Compound; Case; Theory; Remark; Result
Rh(acac)3/purge/NH₃/purge/H₂/purge recipe for thermal ALD of Rh on Rh(111); doses: 10 Pa for 2 s then 100 Pa for 10 s then 100 Pa for 10 s, with 5 s purges, acac: acetylacetonate; a mean-field microkinetic model on rev-vdW-DF2 (worse than guessing on published processes); "this model missed its lab check; the model has no sink for the precursor's carbon, so any that stays limits growth; no growth of Rh; that may be false, as this functional puts deposition too far uphill; not yet steady"; net growth per cycle of rhodium at a deposition temperature of 100 °C 0.0050 atoms/nm²
thermal ALD of RhSi on silicon-terminated RhSi(011) (MnP structure type, b < a < c) with [RhCl(PF₃)₂]2 as the precursor followed by SiH₃Cl as the co-reactant; doses: 10 Pa for 2 s then 100 Pa for 10 s, with 5 s purges; a mean-field microkinetic model on optB88-vdW//rev-vdW-DF2 (worse than guessing on published processes); "this model missed its lab check; growth from the precursor alone may be false; some by-products' volatility is assumed; saturation is unsure, as dense layers rebuild the surface; self-limited growth, with solid SiP favoured"; "net growth per cycle of rhodium at a deposition temperature of 300 °C 3.4 atoms/nm²; net growth per cycle of silicon at a deposition temperature of 300 °C 4.5 atoms/nm²"